Simulation summary

Formula	Symmetry	Functional	Result
rhombohedral Mg2Pd4GaSn	R-3m	DFT-r2SCAN	mean Bader charge (Mg) 1.61 e; mean Bader charge (Pd) -0.97 e; mean Bader charge (Ga) 0.38 e; mean Bader charge (Sn) 0.25 e
orthorhombic Ca2Pd4Al3	Cmce	DFT-r2SCAN	mean Bader charge (Ca) 1.38 e; mean Bader charge (Pd) -1.76 e; mean Bader charge (Al) 1.42 e